{"formula": "InSn3(100)", "sg": "I4/mmm, No. 139", "case": "4.7 Å film", "xc": "HISS", "remark": "doubtful", "work function [eV]": 4.6}
{"formula": "Ti2IrAl3", "sg": "P6_3/mmc, No. 194", "case": "Ag_Ir defect, 1 in 6", "xc": "DFT-HSE06", "substitution energy [eV]": 2.3}
{"formula": "LaTa2Fe3", "sg": "P4/mmm, No. 123", "xc": "BEEF-vdW", "density of states within about 0.2 eV of the Fermi level [states/eV per atom]": 0.813}
{"formula": "wurtzite InBi(11-20)", "case": "4.7 Å film", "xc": "DFT-HSE06", "remark": "doubtful: it includes the strain energy of another functional's geometry", "surface energy [J/m²]": 0.2}
{"formula": "In5GaP2Sb4", "sg": "Cm, No. 8", "xc": "PET-MAD-S 1.6 (machine-learned potential)", "shear modulus (Hill average) [GPa]": 24.06, "Young's modulus (Hill average) [GPa]": 62.02, "highest zone-centre vibration of the computed cell [cm⁻¹]": 308.8, "Poisson's ratio (Hill average)": 0.289, "Vickers hardness (empirical estimate) [GPa]": 3.633, "longitudinal speed of sound in a polycrystal [km/s]": 3.876}
{"formula": "Co2Ag2Cu", "sg": "C2/m, No. 12", "xc": "DFT-PBEsol", "calculated band gap [eV]": 0.0}
{"formula": "NiIn2Te4", "sg": "I-4, No. 82", "case": "I_Te defect, 1 in 20", "xc": "DFT-PBEsol", "substitution energy [eV]": -0.3}
{"formula": "Zr5Cu3", "sg": "P4/mmm, No. 123", "case": "neutral Va_Cu defect (12-fold site), 32-atom cell, Cu-rich", "xc": "DFT-HSE06", "remark": "doubtful: it includes the strain energy of another functional's geometry", "formation energy [eV]": 1.3}
{"formula": "face-centered cubic Au", "case": "Hf_Au defect, 1 in 27", "xc": "optPBE-vdW", "density of states within about 0.4 eV of the Fermi level [states/eV per atom]": 0.374}
{"formula": "CoSe2", "sg": "Fd-3m", "case": "(001) surface, 4.8 Å film", "xc": "DFT-PBEsol", "surface energy [J/m²]": 0.4}
{"formula": "WTiSi3C5", "sg": "P3m1", "xc": "r²SCAN+SOC", "density of states within about 0.4 eV of the Fermi level [states/eV per atom]": 0.283}
{"formula": "TaTe2Br2", "sg": "C2/m, No. 12", "xc": "DFT-r2SCAN", "remark": "doubtful: it includes the strain energy of another functional's geometry", "formation energy [eV per atom]": -0.6}